Computed values

At the r2SCAN+U level, CsVF3 (P63/mmc) shows a density of 4.77 g/cm³ and an energy above competing phases of -26 meV/atom.

At the r2SCAN+U level, CsCo2O4 (I-4) shows a density of 3.81 g/cm³.

Experiment gives Li3Sb (Fm-3m) a density of 3.29 g/cm³ (β). According to DFT-PBE, beta-Li3Sb has a density of 3.37 g/cm³, an energy above competing phases of -74 meV/atom and a cohesive energy of 2.52 eV/atom.

Experiment gives Li2S (Fm-3m) a density of 1.66 g/cm³ and a cohesive energy of 247.9 kcal/mol (experimental atomization energy per formula unit). At the DFT-r2SCAN level, Li2S (P63/mmc) shows a density of 1.80 g/cm³, an energy above competing phases of 139 meV/atom and a cohesive energy of 3.41 eV/atom.

According to DFT-r2SCAN, URuSi (#62) has a density of 11.39 g/cm³, a cohesive energy of 6.08 eV/atom and a states at Fermi level of 0.741 per eV per atom.

According to DFT-r2SCAN, NbIrGe (#62) has a density of 12.71 g/cm³, a cohesive energy of 6.40 eV/atom and a states at Fermi level of 0.197 per eV per atom.

As measured, Mg2(PO4)(OH) (holtedahlite, P31m) has a density of 2.94 g/cm³ (measured specific gravity, natural sample). According to DFT-PBE, Mg2(PO4)(OH) (#2) has a density of 2.64 g/cm³, an energy above competing phases of 7 meV/atom and a cohesive energy of 5.07 eV/atom.

According to r2SCAN+U, MgFeSi2O6 (I4/m) has a density of 3.33 g/cm³ and an energy above competing phases of 76 meV/atom.

According to r2SCAN+U, RbFeCl3 (#15) has a density of 3.13 g/cm³ and an energy above competing phases of -19 meV/atom.

At the r2SCAN+U level, MnFeO2 (#12) shows a density of 5.57 g/cm³ and an energy above competing phases of 22 meV/atom.

In experiments on MnSO4 (α, Cmcm), the density is 3.47 g/cm³ (X-ray density, from lattice constants). According to DFT-r2SCAN, MnSO4 (#74) has a density of 3.04 g/cm³ and a cohesive energy of 4.62 eV/atom.

According to DFT-r2SCAN, BeCoF5 (#85) has a density of 3.66 g/cm³, an energy above competing phases of 39 meV/atom and a cohesive energy of 4.54 eV/atom.

At the DFT-r2SCAN level, Cs2NaFe(CN)6 (P21/c) shows a density of 2.65 g/cm³, an energy above competing phases of 94 meV/atom and a cohesive energy of 5.29 eV/atom.

According to r2SCAN+U, GaCrWO6 (#150) has a density of 7.19 g/cm³ and an energy above competing phases of 64 meV/atom.

At the DFT-r2SCAN level, Ta2Co4RhIr (P4/mmm) shows a density of 14.29 g/cm³, an energy above competing phases of 22 meV/atom, a cohesive energy of 6.21 eV/atom and a states at Fermi level of 0.63 per eV per atom.

At the DFT-PBE level, Gd2Co6Ni9Rh2 (#166) shows a density of 9.33 g/cm³, an energy above competing phases of 77 meV/atom, a cohesive energy of 4.98 eV/atom and a states at Fermi level of 1.07 per eV per atom.

According to DFT-r2SCAN, K3VSnAs4 (#4) has a density of 3.41 g/cm³, an energy above competing phases of 110 meV/atom and a cohesive energy of 2.91 eV/atom.

According to r2SCAN+U, Cu2NiO4 (#2) has a density of 5.78 g/cm³ and a states at Fermi level of 0.255 per eV per atom.

At the DFT-PBE level, Cs2Si2S5 (I-42m) shows a density of 2.67 g/cm³, an energy above competing phases of 8 meV/atom and a cohesive energy of 3.89 eV/atom.

According to r2SCAN+rVV10, K2HgBr4 (#11) has a density of 4.19 g/cm³ and a cohesive energy of 2.57 eV/atom.

According to DFT-r2SCAN, BaIn2P2 (#11) has a density of 5.13 g/cm³, an energy above competing phases of -17 meV/atom and a cohesive energy of 3.49 eV/atom.

At the DFT-r2SCAN level, cubic perovskite CaNiH3 shows a density of 3.94 g/cm³, a cohesive energy of 3.27 eV/atom and a states at Fermi level of 0.163 per eV per atom.

In experiments on Zr(SO4)2 (α, Pnma), the density is 3.71 g/cm³ (single crystal, direct density measurement). According to r2SCAN+D4, Zr(SO4)2 (#164) has a density of 3.27 g/cm³ and an energy above competing phases of 16 meV/atom.

According to DFT-PBE, HoPd2Ge2 (#139) has a density of 9.41 g/cm³, an energy above competing phases of 3 meV/atom and a states at Fermi level of 0.50 per eV per atom.